When the reaction O-H* + HfCp(NMe2)3 → O-Hf(C5H5)(NMe2)2* + HNMe2 (first ligand exchange) on hydroxylated monoclinic ZrO2(001), with 7.5 bridging OH per nm² (1.07 nm² cell) is calculated with HSE06-D3(BJ)//r2SCAN+rVV10 (remark: r2SCAN+rVV10 missed its lab check on barriers; crowded by its periodic images; includes a rearrangement after desorption), the overall energy barrier including desorption (largest rise from any state to a subsequent one) is 0.31 eV.